compound; theory; formation energy relative to the unstrained binary compounds [meV per cation]
C incorporated into Al₄₀Ga₆In₂N₄₈; HSE (32% exact exchange); 30